| formula | space group | case | theory | remark | result |
|---|---|---|---|---|---|
| N adatom overlayer on Ru(10-11) | - | A = 0.93 nm² | rev-vdW-DF2 | the surface itself rearranges | surface work function at 15.1 adsorbates/nm² 6.27 eV; layer-averaged Bader charge of the adsorbates at a surface density of 15.1 nm⁻² -0.79 e; surface work function at 16.2 adsorbates/nm² 6.34 eV; layer-averaged Bader charge of the adsorbates at a surface density of 16.2 nm⁻² -0.79 e |
| copper | Fm-3m, #225 | free-standing wire, 0.75 nm across and running along [100],, 14 atoms/cell | RPBE on rescaled r²SCAN geometries | this method missed its lab check on elements' work functions | workfunction ϕ 3.94 eV |
| NH3* adlayer on HfSi(210) (Si termination, b < c < a) | - | A = 1.07 nm² | rev-vdW-DF2 | - | surface work function at 0.9 adsorbates/nm² 3.60 eV; layer-averaged Bader charge of the adsorbates at a surface density of 0.9 nm⁻² 0.05 e; surface work function at 1.9 adsorbates/nm² 2.95 eV; layer-averaged Bader charge of the adsorbates at a surface density of 1.9 nm⁻² 0.02 e; surface work function at 2.8 adsorbates/nm² 2.47 eV; layer-averaged Bader charge of the adsorbates at a surface density of 2.8 nm⁻² 0.00 e |
| pseudomorphic Ti/Mo(110) | - | 3-monolayer film | r²SCAN+rVV10 | - | electronic work function (EWF) 4.20 eV; nearest-neighbor distance from the first layer to substrate Mo 2.73 Å; surface-layer spin moment per atom, magnitude, from Hirshfeld analysis 1.42 Bohr magnetons; top-layer d-band center, εd − EF 1.38 eV |
| atomic O adlayer on Si-terminated TaSi2(10-12) | - | A = 1.53 nm² | rev-vdW-DF2 | - | surface work function at 0.7 adsorbates/nm² 4.91 eV; layer-averaged Bader charge of the adsorbates at a surface density of 0.7 nm⁻² -1.42 e; surface work function at 2.0 adsorbates/nm² 4.80 eV; layer-averaged Bader charge of the adsorbates at a surface density of 2.0 nm⁻² -1.43 e |
| one Pb atom on a free-standing graphene monolayer with a divacancy and 4 substitutional N at its rim | - | adsorption site, 70-atom periodic sheet | r²SCAN+rVV10 | - | Φ (atom side) 3.91 eV |
| initially bare Mo(110), after adsorbing 3.6 Cl per nm² | - | 0.84 nm² cell | r²SCAN+rVV10 | this method missed its lab check on level shifts | electronic work function 4.54 eV; modification-induced work function change, ΔΦ -0.12 eV |
| iridium (111) surface with adsorbed BH | - | A = 1.03 nm² | rev-vdW-DF2 | - | surface work function at 9.7 adsorbates/nm² 5.77 eV; layer-averaged Bader charge of the adsorbates at a surface density of 9.7 nm⁻² 0.35 e; surface work function at 11.6 adsorbates/nm² 5.71 eV; layer-averaged Bader charge of the adsorbates at a surface density of 11.6 nm⁻² 0.36 e; surface work function at 13.6 adsorbates/nm² 5.69 eV; layer-averaged Bader charge of the adsorbates at a surface density of 13.6 nm⁻² 0.36 e |
| cyclopentadienyl overlayer on Mo3Si(110) (Si-terminated) | - | A = 1.35 nm² | rev-vdW-DF2 | - | surface work function at 3.0 adsorbates/nm² 4.09 eV; layer-averaged Bader charge of the adsorbates at a surface density of 3.0 nm⁻² -0.55 e; surface work function at 3.7 adsorbates/nm² 3.99 eV; layer-averaged Bader charge of the adsorbates at a surface density of 3.7 nm⁻² -0.91 e; surface work function at 4.4 adsorbates/nm² 3.88 eV; layer-averaged Bader charge of the adsorbates at a surface density of 4.4 nm⁻² -0.86 e |
| rhodium | Fm-3m, #225 | freestanding 1.1-nm-thick (111)-oriented thin film, thickness: 5 atomic layers, adsorbate: Cl (ordered, top side only), coverage: 8 atoms/nm² | PBEsol on rescaled r²SCAN geometries | this method missed its lab check on elements' work functions | WF (avg. of top and bottom faces) 5.11 eV |
| (100) face of cubic TaN carrying 20.8 adsorbed oxygen atoms per nm², with no adsorbates beforehand | - | cell area 0.77 nm² | rev-vdW-DF2//r²SCAN+rVV10 | a rebuilt layer, which a real surface needn't reach; r2SCAN+rVV10's magnetism here may be an artefact; the slab may be too thin; the starting surface has a lower form | electronic work function 4.58 eV; modification-induced work function change, ΔΦ 1.06 eV |
| cyclopentadienyl overlayer on CoSi2(111) (Si-terminated) | - | A = 1.12 nm² | rev-vdW-DF2 | the surface itself rearranges; the thin slab's top layer has slid | surface work function at 3.6 adsorbates/nm² 4.11 eV; layer-averaged Bader charge of the adsorbates at a surface density of 3.6 nm⁻² -1.09 e; surface work function at 5.4 adsorbates/nm² 4.24 eV; layer-averaged Bader charge of the adsorbates at a surface density of 5.4 nm⁻² -0.61 e |
| tungsten carbide | P-6m2, #187 | freestanding 1.75-nm-thick (11-20)-oriented thin film, 12 monolayers | PBEsol on rescaled r²SCAN geometries | this method missed its lab check on elements' work functions | workfunction ϕ 4.71 eV |
| atomic I adlayer on Al-terminated Al3Ta(110) | - | A = 1.4 nm² | rev-vdW-DF2 | at best metastable in rev-vdW-DF2; may be far too high, as forms that rebuild the surface were set aside | surface work function at 7.9 adsorbates/nm² 5.09 eV; layer-averaged Bader charge of the adsorbates at a surface density of 7.9 nm⁻² -0.61 e |
| MoP | P-6m2 | free-standing 0.8 nm thick (0001) film, 5 atomic layers, both faces Mo-terminated, with 5.5 O atoms/nm² adsorbed in an ordered layer on the top face | r2SCAN | this method missed its lab check on elements' work functions | WF (avg. of top and bottom faces) 4.55 eV |
| CO/t-WSi2(112), Si-terminated surface | - | A = 1.24 nm² | rev-vdW-DF2 | at best metastable in rev-vdW-DF2; lies above a mixture of thinner and denser layers in rev-vdW-DF2 | surface work function at 3.2 adsorbates/nm² 5.27 eV; layer-averaged Bader charge of the adsorbates at a surface density of 3.2 nm⁻² -0.42 e |
| pseudomorphic Ti on Pt(100) | - | 2 monolayers | r²SCAN+rVV10 | - | electronic work function (EWF) 4.21 eV; nearest-neighbor distance from the first layer to substrate Pt 2.73 Å; surface-layer spin moment per atom, magnitude, from Hirshfeld analysis 0.92 Bohr magnetons; top-layer d-band center, εd − EF 1.38 eV |
| copper dialuminide | I4/mcm, #140 | freestanding 0.8-nm-thick (100)-oriented thin film, 8 atomic planes, both surfaces truncated at the Al plane 1.09 Å above the next Al plane | PBEsol on rescaled r²SCAN geometries | this method missed its lab check on elements' work functions | workfunction ϕ 4.35 eV |
| tungsten | Im-3m, #229 | free-standing wire, 0.43 nm across and running along [110],, 4 atoms/cell | r2SCAN | this method missed its lab check on elements' work functions | workfunction ϕ 3.74 eV |
| Si-terminated hexagonal MoSi2(10-11) covered with atomic nitrogen | - | A = 1.07 nm² | rev-vdW-DF2 | lies above a mixture of thinner and denser layers in rev-vdW-DF2 | surface work function at 3.7 adsorbates/nm² 5.09 eV; layer-averaged Bader charge of the adsorbates at a surface density of 3.7 nm⁻² -1.98 e |
| cobalt monosilicide | P213, #198 | freestanding 1.75-nm-thick (100)-oriented thin film, 32-atomic-layer slab, Co/Si termination on both sides, each cut 0.87 Å above the adjacent Co/Si layer | PBEsol on rescaled r²SCAN geometries | this method missed its lab check on elements' work functions | workfunction ϕ 4.61 eV |
| pseudomorphic Pb on monolayer MoS2 | - | 2 monolayers | r²SCAN+rVV10 | - | electronic work function (EWF) 3.48 eV; nearest-neighbor distance from the first layer to substrate S 3.62 Å; Bader charge q per atom, first atomic layer 0.10 e; surface-layer spin moment per atom, magnitude, from Hirshfeld analysis 0.00 Bohr magnetons |
| clean Pt(111) surface after uptake of 11.2 H atoms/nm² | - | cell area 0.80 nm² | r²SCAN+rVV10 | r2SCAN+rVV10's magnetism here may be an artefact; this method missed its lab check on level shifts | electronic work function 5.37 eV; modification-induced work function change, ΔΦ -0.43 eV |
| pseudomorphic Nb overlayer on single-layer WSe2 | - | 1 ML film | r²SCAN+rVV10 | - | electronic work function (EWF) 4.41 eV; nearest-neighbor distance from the first layer to substrate Se 2.50 Å; Bader charge q per atom, first atomic layer 0.59 e; surface-layer spin moment per atom, magnitude, from Hirshfeld analysis 0.00 Bohr magnetons; top-layer d-band center, εd − EF 0.38 eV |
| pseudomorphic Cu on Au(111) | - | 2 monolayers | r²SCAN+rVV10 | - | electronic work function (EWF) 4.38 eV; nearest-neighbor distance from the first layer to substrate Au 2.64 Å; Bader charge q per atom, first atomic layer 0.19 e; surface-layer spin moment per atom, magnitude, from Hirshfeld analysis 0.00 Bohr magnetons; top-layer d-band center, εd − EF -2.17 eV |
| adsorbate layer of CH3C on Mo5Si3(110) with Si termination | - | A = 1.01 nm² | rev-vdW-DF2 | at best metastable in rev-vdW-DF2; a forced packing, past saturation | surface work function at 10.9 adsorbates/nm² 3.57 eV; layer-averaged Bader charge of the adsorbates at a surface density of 10.9 nm⁻² -1.39 e; surface work function at 11.9 adsorbates/nm² 3.50 eV; layer-averaged Bader charge of the adsorbates at a surface density of 11.9 nm⁻² -1.38 e |
| pseudomorphic Os/Pt(111) | - | 2-monolayer film | r²SCAN+rVV10 | the slab's magnetism may be an artefact | electronic work function (EWF) 5.37 eV; nearest-neighbor distance from the first layer to substrate Pt 2.71 Å; Bader charge q per atom, first atomic layer 0.22 e; surface-layer spin moment per atom, magnitude, from Hirshfeld analysis 0.00 Bohr magnetons; top-layer d-band center, εd − EF -1.85 eV |
| B adatom overlayer on Co(0001) | - | A = 0.85 nm² | rev-vdW-DF2 | lies above a mixture of thinner and denser layers in rev-vdW-DF2 | surface work function at 4.7 adsorbates/nm² 5.41 eV; layer-averaged Bader charge of the adsorbates at a surface density of 4.7 nm⁻² -0.11 e; surface work function at 7.1 adsorbates/nm² 5.45 eV; layer-averaged Bader charge of the adsorbates at a surface density of 7.1 nm⁻² -0.12 e |
| pseudomorphic V on Pt(111) | - | 1 monolayer | r²SCAN+rVV10 | the slab's magnetism may be an artefact | electronic work function (EWF) 4.42 eV; nearest-neighbor distance from the first layer to substrate Pt 2.58 Å; Bader charge q per atom, first atomic layer 0.52 e; surface-layer spin moment per atom, magnitude, from Hirshfeld analysis 1.47 Bohr magnetons; top-layer d-band center, εd − EF 0.32 eV |
| adlayer of acac on Si-terminated IrSi(011) (axes b < a < c) | - | 1.57 nm² cell, acac: acetylacetonate | rev-vdW-DF2 | - | surface work function at 2.5 adsorbates/nm² 3.14 eV; layer-averaged Bader charge of the adsorbates at a surface density of 2.5 nm⁻² -1.11 e; surface work function at 3.2 adsorbates/nm² 3.80 eV; layer-averaged Bader charge of the adsorbates at a surface density of 3.2 nm⁻² -1.06 e; surface work function at 5.1 adsorbates/nm² 4.28 eV; layer-averaged Bader charge of the adsorbates at a surface density of 5.1 nm⁻² -0.75 e |
| gold | Fm-3m, #225 | freestanding 0.71-nm-thick (111)-oriented thin film, 3 monolayers | r2SCAN | this method missed its lab check on elements' work functions | workfunction ϕ 5.27 eV |
| single Na adatom on freestanding graphene with one C vacancy, lattice expanded 6% in both in-plane directions | - | adsorption site, 71-atom periodic sheet | r²SCAN+rVV10 | - | Φ (atom side) 4.06 eV |